DFT results

Zn$_{4}$Si$_{4}$Bi$_{6}$SbP (P1); r2SCAN; volume 28 Å3/atom
Y$_{3}$Zn (P4/mmm), neutral Zn$_{i}$, 32-atom cell; r2SCAN; density of states within about 0.4 eV of the Fermi energy 1.165 states/eV per atom
Ni$_{5}$GeSi (P4/mmm), neutral Si$_{Ge}$, 28-atom cell; r2SCAN; average outward displacement of the defect's nearest neighbors -0.029 Å; largest atomic shift in the host crystal 0.030 Å
(010) Na$_{2}$UO$_{3}$ surface (C2/m), 10.2 Å film; r2SCAN; electron affinity χ 1.9 eV
Cd$_{2}$GeAs$_{4}$ (Pnma), Ga$_{As}$ (3-fold site), 1 in 16; HISS; calculated widest gap in the density of states around E$_{F}$ 0.845 eV; calculated E$_{gap}$ (HOMO-LUMO) 0.845 eV
Pt$_{4}$SSe$_{5}$Te$_{2}$ (P1); HISS; density of states within about 0.4 eV of the Fermi energy 0.145 states/eV per atom
SrMgSi (Pnma), Sc$_{Sr}$, 1 in 16; r2SCAN (remark: doubtful); net spin magnetic moment per cell 0.500 μ_B; largest on-site spin moment 0.128 μ_B
Hf3RhS6 (R-3), (11-20) surface, 12.1 Å film; r2SCAN; average nearest-neighbor distance 2.432 Å; film thickness t from the outermost nuclear positions 12.07 Å; shortest interatomic distance 2.350 Å
(100) Cs$_{2}$CuAuI$_{6}$ surface (I4/mmm), 16.1 Å film; HSE06; calculated lowest direct bandgap 1.615 eV
ordered Mg$_{0.5}$Zn$_{0.5}$La (Fm$\bar{3}$m), neutral Zn$_{Mg}$, 32-atom cell, from the pure elements; PBEsol; formation energy E$_{f}$ -0.6 eV
(11$\bar{2}$0) MgCuAs surface (P3m1), 6.2 Å film; HSE03; calculated lowest direct bandgap 0.533 eV
V$_{3}$Ru$_{4}$Ni (I4/mmm); r2SCAN; density of states within about 0.2 eV of the Fermi energy 0.972 states/eV per atom
InGa2PSb2 (P3m1); r2SCAN; a 4.263 Å; cell parameter along the c axis 21.29 Å
La$_{2}$CoSiGe (Cm); PBEsol; volume 22 Å3/atom
Si$_{2}$CN$_{4}$ (Pc), Pd$_{Si}$, 1 in 8; LDA; calculated widest gap in the density of states around E$_{F}$ 2.195 eV; calculated E$_{gap}$ (HOMO-LUMO) 0.312 eV
Pt$_{2}$NiAgCu$_{8}$ (P2/m), neutral Vac$_{Cu}$ (site 3 of 5), 24-atom cell, from the pure elements; HSE06 (remark: doubtful: it includes the strain energy of another functional's geometry); formation energy E$_{f}$ 1.4 eV
NiAl5 (P-3m1); PBEsol; ΔE$_{f}$ -0.2 eV/atom
Fe$_{2}$RhAu, (100) slab, about 8 Å thick ({110} on the underlying tetragonal axes); r2SCAN; calculated band-gap energy 0.0 eV
potassium sodium rhodium fluoride K₂NaRhF₆ (Fm3̄m), (110)-oriented surface, t_film = 5.9 Å; HSE06; average nearest-neighbor distance 2.126 Å; film thickness t from the outermost nuclear positions 5.230 Å; shortest interatomic distance 1.938 Å
MgZnGeO$_{4}$ (Imma); SevenNet-l3i5 (machine-learned potential); ΔE$_{f}$ -1.9 eV/atom
(100) SrAg$_{5}$In surface (I$\bar{4}$m2), 3.6 Å film; HSE06; calculated band-gap energy 0.0 eV
(110) PdAu$_{8}$ surface (I4/mmm), 18.2 Å film; PBEsol; E$_{vac}$ − E$_{F}$ 5.3 eV
Sc$_{6}$ZrSe$_{8}$ (I4/mmm), Te$_{Se}$ (6-fold site), 1 in 16; PBEsol; energy of substitution 1.4 eV
(010) MgZn$_{2}$S$_{2}$Se surface (Imm2), 11.8 Å film; r2SCAN+D3(BJ)-ATM; electron affinity χ 3.4 eV